{"formula": "Si (silicon)", "case": "tin-vacancy complex (SnSi–VSi), charge +1, spin 1/2, about C2h symmetry, nucleus: Si with 3 Si at 2.34 to 2.39 Å and 1 Sn at 2.89 Å, 3.86 Å from the atom with the most spin, mean of 4 alike", "xc": "PBEsol on HSE06 geometries", "remark": "sensitive to the k-mesh", "Voronoi spin population of the atom [electrons]": 0.041}
{"formula": "4H-silicon carbide", "sg": "P63mc", "case": "manganese dopant on a silicon site (MnSi), 4H polytype, charge -1, spin 2, on the quasi-cubic site of Si, about Cs symmetry, nucleus: Mn with 4 C at 2.01 to 2.04 Å, part of the defect and with the most spin", "xc": "PBEsol on HSE06 geometries", "Voronoi spin population of the atom [electrons]": 3.369}
{"formula": "monoclinic HfO2", "sg": "P21/c", "case": "Si on Hf's site next to interstitial O, charge -1, spin 1/2, about C1 symmetry, nucleus: Hf with 7 O at 2.06 to 2.20 Å, 2.14 Å from the atom with the most spin", "xc": "DD-PBE0 on HSE06 geometries", "remark": "this charge is never the stable one", "Voronoi spin population of the atom [electrons]": -0.001}
{"formula": "β-silicon nitride", "sg": "P63/m", "case": "complex of a phosphorus dopant on a silicon site and a nitrogen monovacancy (PSi–VN), charge -1, spin 1/2, on the N site with 3 Si at a mean 1.74 Å, about C1 symmetry, nucleus: Si with 4 N at 1.73 to 1.74 Å, 3.14 Å from the atom with the most spin", "xc": "r2SCAN on HSE06 geometries", "remark": "this charge is never the stable one", "Voronoi spin population of the atom [electrons]": 0.010}
{"formula": "GaAs (gallium arsenide)", "case": "complex of an arsenic monovacancy and hydrogen in an interstitial position (V_As–H_i), charge -1, spin 1/2, about C1 symmetry, nucleus: Ga with 4 As at 2.45 to 2.46 Å, 4.14 Å from the atom with the most spin", "xc": "r2SCAN on HSE06 geometries", "remark": "this charge is never the stable one", "Voronoi spin population of the atom [electrons]": 0.028}
{"formula": "Si2N2O (disilicon dinitride oxide)", "sg": "Cmc21", "case": "tin dopant on a silicon site (SnSi), charge -1, spin 1/2, about C1 symmetry, nucleus: Si with 1 O at 1.61 Å and 3 N at 1.66 to 1.75 Å, 3.07 Å from the atom with the most spin", "xc": "PBEsol on HSE06 geometries", "remark": "this charge is never the stable one", "Voronoi spin population of the atom [electrons]": 0.011}
{"formula": "α-quartz SiO2", "sg": "P3221", "case": "interstitial O next to interstitial O, charge +1, spin 1/2, about C2 symmetry, nucleus: Si with 4 O at 1.59 to 1.64 Å, 2.82 Å from the atom with the most spin, mean of 2 alike", "xc": "DD-PBE0 on HSE06 geometries", "Voronoi spin population of the atom [electrons]": 0.002}